bare W(211) surface, recoil ejection of W from the surface, single trajectory, 10.59 eV recoil of the topmost W atom along the outward surface normal, 8 W–W bonds to the substrate, cell area 0.98 nm², T = 0 K by r2SCAN molecular dynamics → maximum restoring force on the W atom 4.86 eV/Å, outward z-displacement of W at max. force 0.53 Å, polar angle of the outgoing velocity as the W comes free 5 °, parallel kinetic energy E∥ of W on clearing the surface 0.00 eV, kinetic energy in the slab upon escape of the tungsten atom 0.34 eV, maximum atomic displacement in the slab as the W atom clears the surface 0.15 Å